DFT results

With AM05, we obtain for Ba2Pt3CuSn4 (P-4m2) (+4.5% uniaxial strain along [001], other dimensions held) a computed E_gap of 0.00 eV.
With PBEsol, we obtain for LaInSe2 (Pm) a computed E_gap of 0.00 eV.
Calculations on ScHfAu4Si2 (Amm2) (-2.4% biaxial strain in the (001) plane) with HSE06 yield a computed E_gap of 0.00 eV.
Calculations on ordered Al0.75Ga0.25O (C2) (+1% biaxial strain in the (001) plane) with HSE12 yield a computed E_gap of 3.60 eV.
With r2SCAN, we obtain for Sr2Pd2Ag (C2/c) a computed E_gap of 0.00 eV.
Calculations on K5AgO2Po (P4/mmm) with AK13 yield a computed E_gap of 3.58 eV.
With HSE06, we obtain for scheelite-type lutetium vanadate (I41/a) (+2% uniaxial strain along [110]) a computed E_gap of 4.04 eV. Experiment gives unstrained LuVO4 (I41/amd) a band gap of 3.8 eV (single crystal).
With r²SCAN+D3(BJ), we obtain for CH4N2O (Pnma) (at 6 GPa) a computed E_gap of 5.30 eV.